First-principles data

Task: estimate the r2SCAN+D3(BJ) result for Sb at the Te position (site 4 of 4) in HfZr3Se4Te4 (space group Cm, #8) (12.5% Sb substitution).
Answer: lattice constant a 26.86 Å, lattice constant b 3.855 Å, lattice constant c 6.683 Å, mean distance from the doped site to its 3 nearest neighbours 2.908 Å and change in volume per atom -1.304 %